Calculated properties

We ran r²SCAN+rVV10 on the (001) face of copper cadmium gallium selenide CuCd₂GaSe₄ (I-42m) (outermost layer a half layer of Cd, subsurface 2 Se) and found that its calculated surface electronic gap is 0.56 eV.

We ran r2SCAN on the (10-1) face of calcium tantalum oxide CaTa₂O₆ (C2/m) (outermost layer O, subsurface O and TaO) and found that its calculated surface electronic gap is 4.15 eV.

We ran r2SCAN on the (010) face of calcium indium rhodium oxide Ca₂InRhO₆ (P2₁/c) (outermost layer O, subsurface O and Ca) and found that its calculated surface electronic gap is 0.12 eV.

We ran r2SCAN on the (001) surface of CuWO3F2 (P21/m) (ending in half a plane of Cu over 2 F) and found that its calculated surface electronic gap is 1.16 eV.

We ran r2SCAN on the (10-1) face of cryolite-type Na₃GaF₆ (outermost layer F, subsurface F) and found that its calculated surface electronic gap is 6.60 eV.

When the (102) face of emplectite BiCuS₂ (outermost layer S, subsurface 2 Cu) is calculated with r²SCAN+rVV10, the calculated surface electronic gap is 0.59 eV.

We ran r2SCAN on the (10-11) face of yttrium zirconium oxide Y₆ZrO₁₂ (R-3) (outermost layer O, subsurface O and Y) and found that its calculated surface electronic gap is 0.47 eV.

When the (210) surface of Ca2BN2F (Pnma) (ending in N over F) is calculated with r2SCAN, the calculated surface electronic gap is 2.95 eV.

When the (111) face of ZrP₂S₇ (Fddd) (outermost layer 2 S, subsurface S, P and 2 S) is calculated with r²SCAN+rVV10, the calculated surface electronic gap is 1.67 eV.

We ran r²SCAN+U+rVV10 on the (31-1) face of C₆H₁₂CaMnO₁₂ (C2/c) (outermost layer H (out of CH₄O), subsurface H, HO (out of HO₂), a half layer of H₂O₂, O (out of HO₂), CH₃O (out of CH₄O) and O) and found that its calculated surface electronic gap is 3.25 eV.

We ran r²SCAN+U on the (010) surface of Sr2VO(AsO4)2 (Cc) (ending in 2 O over Sr and As) and found that its calculated surface electronic gap is 1.42 eV.

When the (001) surface of BaCuSi2O6 (I4/mmm) (ending in half a plane of Ba over CuO4) is calculated with r2SCAN, the calculated surface electronic gap is 1.80 eV.